{"formula": "clean monoclinic HfO2(-111) slab", "case": "Cl atom (bonded to Si, and to Hf of the surface; Cl-Si 2.37 Å, Cl-surface Hf 2.70 Å; one of 2 alike) of intact adsorbed Si2Cl6, adsorbate coverage of 0.76 per nm²", "xc": "PBEsol ΔSCF on r²SCAN+rVV10 geometries", "remark": "not checked against measurements; at best metastable, as a reacted form is lower", "core-level Cl 2p3/2 binding-energy shift (relative to Cl bonded to Si in gaseous Si2Cl6) [eV]": -2.69}
{"formula": "OH-terminated α-quartz SiO2(0001) with 9.7 OH nm⁻² as geminal silanols", "case": "Cl atom (bonded to Ta; Cl-Ta 2.31 Å; one of 4 alike) of intact adsorbed TaCl5, adsorbate coverage of 0.70 per nm²", "xc": "HSE06 ΔSCF on r²SCAN+rVV10 geometries", "remark": "not checked against measurements", "core-level Cl 2p3/2 binding-energy shift (relative to Cl bonded to Ta in gaseous TaCl5, a mean over 5 such atoms) [eV]": -1.22}